r2SCAN+rVV10 run on S12V7 (#12) finished: highest spin moment in any atom-centred sphere = 1.68 μB